densified a-SiO2, one NH3 molecule, closest guest–host pair H···O at 1.93 Å, in one cell's bottleneck, bounded by a ring of 11 Si plus 11 O and centred 2.13 Å from the nearest atom of the glass without the guest by transition-state theory on r2SCAN+rVV10 (remark: not checked against measurements; the glass is a bond-switching model; a lower path may be missing; uncertain by an order of magnitude or more; a real film may be far more permeable) → cell-specific log10 permeability (mol/(m s Pa), dilute gas, T = 200 °C) -24.1, cell-specific log10 permeability (mol/(m s Pa), dilute gas, T = 400 °C) -21.6, cell-specific log10 permeability (mol/(m s Pa), dilute gas, T = 900 °C) -18.8